First-principles data

[SG4] SrZnCl4 (I41/a), (001)-oriented surface, 3.6 Å thick layer: electron affinity = 2.67 eV
[SG4] NaPSe3 (P-1), (100)-oriented surface, 11.8 Å thick layer: electron affinity = 4.05 eV
[LDA] LaH2Cl (R-3m), sheet, 3 layers: electron affinity = 4.21 eV
[r2SCAN+rVV10] MgTeMoO6 (P21212), free-standing 2D crystal, number of layers: 1: electron affinity = 4.75 eV
[HSE06] In2Ga2P3As (Cm), (010)-oriented surface, 4.0 Å thick layer: electron affinity = 3.45 eV
[optPBE-vdW] BaBi2O6 (Fddd), (010) surface, 4.0 Å film: electron affinity = 5.35 eV
[PBEsol] InAlTe3 (P21/c), (010)-oriented surface, 16.2 Å thick layer: electron affinity = 4.70 eV
[PBEsol] RbPS3 (Immm), (110)-oriented surface, 16.1 Å thick layer: electron affinity = 3.39 eV
[HSE06] LaYCu2O4 (P-3m1), (11-20)-oriented surface, 5.5 Å thick layer: electron affinity = 1.39 eV
[PBEsol] NdTlSe2 (R-3m), (11-20)-oriented surface, 4.2 Å thick layer (remark: not the ground state): electron affinity = 4.41 eV
[PBEsol] TlF, thin (010)-oriented layer, thickness ~9 Å, In replacing the outermost Tl atoms: electron affinity = 3.27 eV
[r2SCAN] HgZn4Te5 (R3m), (11-20) surface, 6.5 Å film: electron affinity = 3.59 eV
[r2SCAN+D4+SOC] RbKS (Pnma), (100)-oriented surface, 12.2 Å thick layer: electron affinity = 0.58 eV
[mBEEF] BiAlO3, thin (001)-oriented layer, thickness: approx. 10 Å, indexing: ordered cell, substitution: Y for outermost Bi: electron affinity = 2.63 eV
[rev-vdW-DF2] Na2PtS2 (Immm), (010)-oriented surface, 6.6 Å thick layer: electron affinity = 3.43 eV
[PBEsol] ordered GaAs0.6Sb0.4 (I-4m2), (100)-oriented surface, 4.1 Å thick layer: electron affinity = 3.98 eV